Calculated properties

Q: What does r²SCAN give for Ni2Ge (space group #62)?
A: The elastic shear modulus is 48 GPa and the elastic modulus (E) is 133 GPa.

Task: estimate the r²SCAN result for Cs4CuCdSnAs (space group P21/m).
Answer: elastic shear modulus 4.6 GPa and elastic modulus (E) 12.3 GPa

Task: estimate the r²SCAN result for Ba4Bi3SiO12 (space group #148).
Answer: elastic shear modulus 63 GPa and elastic modulus (E) 163 GPa

Q: What does r²SCAN give for Tl2Ta3NbO11 (space group #20)?
A: The elastic shear modulus is 59 GPa and the elastic modulus (E) is 160 GPa.

Q: What does r²SCAN give for LiSc2HfO2N2 (space group #47)?
A: The elastic shear modulus is 157 GPa and the elastic modulus (E) is 378 GPa.

Q: What does r²SCAN give for Ca4LaO5 (space group #87)?
A: The elastic shear modulus is 74 GPa and the elastic modulus (E) is 183 GPa.

Q: What does r²SCAN give for KNbO2F (space group #123)?
A: The elastic shear modulus is 79 GPa and the elastic modulus (E) is 201 GPa.

Task: estimate the r²SCAN result for MgScTi6N8 (space group #225).
Answer: elastic shear modulus 202 GPa and elastic modulus (E) 484 GPa

Q: What does r²SCAN give for Ti6Si2C (space group #189)?
A: The elastic shear modulus is 120 GPa and the elastic modulus (E) is 292 GPa.

Task: estimate the r²SCAN result for BaTaO3 (space group #221).
Answer: elastic shear modulus 101 GPa and elastic modulus (E) 258 GPa

Task: estimate the r²SCAN result for Ba2BiAlTe3Se2 (space group #36).
Answer: elastic shear modulus 15 GPa and elastic modulus (E) 40 GPa

Q: What does r²SCAN give for BaAgSeF (space group #129)?
A: The elastic shear modulus is 24 GPa and the elastic modulus (E) is 63 GPa.

Q: What does r2SCAN+U give for BeAlTiO3(BO3) (space group #146)?
A: The elastic shear modulus is 128 GPa and the elastic modulus (E) is 319 GPa.

Q: What does r2SCAN+rVV10 give for InSb3O6 (space group #4)?
A: The elastic shear modulus is 22 GPa and the elastic modulus (E) is 53 GPa.

Q: What does r2SCAN+U give for Cr2Ti2O7 (space group #2)?
A: The elastic shear modulus is 98 GPa and the elastic modulus (E) is 254 GPa.

Q: What does r²SCAN give for SrSn4 (space group #63)?
A: The elastic shear modulus is 18 GPa and the elastic modulus (E) is 47 GPa.